DFT results

Within BEEF-vdW, the Cu_Rh^0 defect in MoRh2Cu intermetallic (I4/mmm) (32-atom cell) is found to have an electronic density of states near the Fermi level (within about 0.4 eV) of 0.662 states/eV per atom.